In$_2$GaAlAs$_4$ (space group Cm), (010) surface plane, 4.2 Å slab | DFT-PBEsol | ionization potential: 5.27 eV
ScAlAs$_2$ (space group R-3m), (11-20) surface plane, 7.6 Å slab | DFT-PBEsol | ionization potential: 4.31 eV
CoAuSi4 (space group R-3m), (11-20) surface, 5.9 Å film | DFT-PBEsol | work function: 4.77 eV
CoNiGeSi (space group Pmc2$_1$), (010) surface plane, 17.5 Å slab | revPBE | density of states within about 0.2 eV of the Fermi level: 0.361 states/eV per atom